Simulation summary

Crystal, Symmetry, Case, Theory, Remark, Result
NbMoO4, -, "nanosheet, in-plane strain: +2.4%, biaxial", DFT (LDA), -, D(E) averaged from about 0.2 eV below to about 0.2 eV above E_F 0.307 states/eV per atom
PtRuNi2Si4, No. 6, -, DFT (LDA), -, D(E) averaged from about 0.2 eV below to about 0.2 eV above E_F 0.334 states/eV per atom
La2MoN2O2, No. 187, -, DFT-PBEsol, -, D(E) averaged from about 0.2 eV below to about 0.2 eV above E_F 0.274 states/eV per atom; spin polarization near E_F -31.37 %; maximum local spin moment 0.919 μ_B
ordered PdGe0.5Si0.5, No. 26, -, DFT-PBE, -, D(E) averaged from about 0.2 eV below to about 0.2 eV above E_F 0.254 states/eV per atom
trisilver arsenide (Ag3As), No. 25, -, SCAN, -, D(E) averaged from about 0.2 eV below to about 0.2 eV above E_F 0.302 states/eV per atom; mean Fermi speed 7.609 10⁵ m/s
AlBAs2, No. 187, -, DFT (LDA), doubtful, D(E) averaged from about 0.2 eV below to about 0.2 eV above E_F 0.058 states/eV per atom
CoPtCu, I4mm, -, DFT-PBE, -, D(E) averaged from about 0.2 eV below to about 0.2 eV above E_F 0.941 states/eV per atom; mean Fermi speed 3.264 10⁵ m/s; spin polarization near E_F -61.61 %; maximum local spin moment 1.829 μ_B; ħω_p (directional average) 5.971 eV; Drude ħω_p (ab-plane component) 6.163 eV
Nb2SiN, No. 123, -, DFT-PBEsol, -, D(E) averaged from about 0.2 eV below to about 0.2 eV above E_F 0.605 states/eV per atom; mean Fermi speed 5.545 10⁵ m/s
CoNiCu2, No. 44, -1.5% [001] uniaxial strain, DFT-PBEsol, -, D(E) averaged from about 0.2 eV below to about 0.2 eV above E_F 1.054 states/eV per atom; mean Fermi speed 2.491 10⁵ m/s; spin polarization near E_F -66.67 %; maximum local spin moment 1.580 μ_B; energy difference ΔE with respect to the unstrained lattice 1.973 meV/atom; uniaxial stress σ (positive in tension) -3.705 GPa
NaNbO2, No. 156, -, SCAN, -, D(E) averaged from about 0.2 eV below to about 0.2 eV above E_F 0.495 states/eV per atom
TiTaSi2, No. 187, +1.2% [001] uniaxial strain, revPBE, -, D(E) averaged from about 0.2 eV below to about 0.2 eV above E_F 0.429 states/eV per atom; mean Fermi speed 6.444 10⁵ m/s
WV2S6, -, sheet, DFT-PBE, -, D(E) averaged from about 0.2 eV below to about 0.2 eV above E_F 0.514 states/eV per atom; spin polarization near E_F 14.91 %; maximum local spin moment 0.257 μ_B
InGaNAs, No. 6, -1% [010] uniaxial strain, DFT-PBE, -, D(E) averaged from about 0.2 eV below to about 0.2 eV above E_F 0.115 states/eV per atom
ordered CdS0.8Te0.2, No. 166, -, LDA (VWN), -, D(E) averaged from about 0.2 eV below to about 0.2 eV above E_F 0.146 states/eV per atom
Cd5ZnP2BiAs, No. 38, "biaxially strained by +3% in the (001) plane, cell otherwise fixed", DFT-PBE, -, D(E) averaged from about 0.2 eV below to about 0.2 eV above E_F 0.111 states/eV per atom
Fe2CoNi, P4/mmm, +1% biaxial strain in the (100) plane, DFT-PBEsol, -, D(E) averaged from about 0.2 eV below to about 0.2 eV above E_F 1.198 states/eV per atom; mean Fermi speed 2.275 10⁵ m/s; spin polarization near E_F -76.02 %; maximum local spin moment 2.667 μ_B; energy difference ΔE with respect to the unstrained lattice 0.073 meV/atom; mean in-plane stress σ_∥ (positive = tensile) 0.108 GPa
NbV2C2Sn, No. 44, under an applied pressure of 3 GPa, DFT-r2SCAN, -, D(E) averaged from about 0.2 eV below to about 0.2 eV above E_F 0.594 states/eV per atom
SbNbTe4, No. 187, -, DFT-PBEsol, -, D(E) averaged from about 0.2 eV below to about 0.2 eV above E_F 0.794 states/eV per atom
CoAl4, No. 12, under an applied pressure of 10 GPa, DFT (LDA), -, D(E) averaged from about 0.2 eV below to about 0.2 eV above E_F 0.397 states/eV per atom
Ag3In, No. 164, -2.4% equibiaxial strain in (0001), WC, doubtful, D(E) averaged from about 0.2 eV below to about 0.2 eV above E_F 0.256 states/eV per atom; mean Fermi speed 12.20 10⁵ m/s
copper(I) gallium oxide (CuGaO2), No. 107, under an applied pressure of 8 GPa, r2SCAN+D3(BJ), -, D(E) averaged from about 0.2 eV below to about 0.2 eV above E_F 0.318 states/eV per atom; mean Fermi speed 4.725 10⁵ m/s
TaN, P-62m, "+1.5% biaxial strain in the (10-10) plane, other dimensions held", DFT-PBEsol, -, D(E) averaged from about 0.2 eV below to about 0.2 eV above E_F 0.102 states/eV per atom; energy difference ΔE with respect to the unstrained lattice 12.34 meV/atom; mean in-plane stress σ_∥ (positive = tensile) 11.28 GPa
La6ZnSnC2, No. 123, constrained to the La6ZnGeC2 lattice, PBE+D3, -, D(E) averaged from about 0.2 eV below to about 0.2 eV above E_F 0.860 states/eV per atom
tantalum(IV) carbide (TaC), No. 187, constrained to the TaN lattice, r2SCAN+rVV10, -, D(E) averaged from about 0.2 eV below to about 0.2 eV above E_F 0.724 states/eV per atom; mean Fermi speed 4.158 10⁵ m/s
NbWS2Se2, P-6m2, at 2 GPa, DFT-r2SCAN, -, D(E) averaged from about 0.2 eV below to about 0.2 eV above E_F 0.436 states/eV per atom
RuNbCN, No. 187, -, DFT-PBE, -, D(E) averaged from about 0.2 eV below to about 0.2 eV above E_F 0.751 states/eV per atom; mean Fermi speed 3.838 10⁵ m/s
B2 NiAl, Pm-3m, +4.5% shear strain between [110] and [001], DFT-r2SCAN, -, D(E) averaged from about 0.2 eV below to about 0.2 eV above E_F 0.397 states/eV per atom; mean Fermi speed 7.524 10⁵ m/s; energy difference ΔE with respect to the unstrained lattice 9.791 meV/atom; shear stress τ 6.000 GPa
Mo6PtAl, No. 200, -, r2SCAN+rVV10, doubtful, D(E) averaged from about 0.2 eV below to about 0.2 eV above E_F 0.565 states/eV per atom
In2NAs, No. 115, -, TPSS, doubtful, D(E) averaged from about 0.2 eV below to about 0.2 eV above E_F 0.138 states/eV per atom
MnCoAgSn, No. 216, -, DFT (LDA), -, D(E) averaged from about 0.2 eV below to about 0.2 eV above E_F 0.810 states/eV per atom; mean Fermi speed 3.490 10⁵ m/s; spin polarization near E_F -29.72 %; C11 151.3 GPa; C12 155.5 GPa; C44 48.15 GPa
Nb3MoO6, No. 146, -, DFT-PBE, -, D(E) averaged from about 0.2 eV below to about 0.2 eV above E_F 0.631 states/eV per atom
CuGe2SnO5, No. 156, +1.5% [1-100] uniaxial strain, DFT (LDA), -, D(E) averaged from about 0.2 eV below to about 0.2 eV above E_F 0.289 states/eV per atom